Calculated properties

Compound, Symmetry, System, Method, Remark, "Adsorption energy per F atom (against ½ F2, negative if bound, without zero-point energy) [eV]"
MoP, "P-6m2, no. 187", "suspended (0001)-oriented film, 3.02 nm in thickness,, 19 atomic planes, Mo termination on each side, ordered F adsorption on the top surface at 5.5 atoms nm⁻²", PBEsol on rescaled r2SCAN geometries, not checked against measurements, -4.08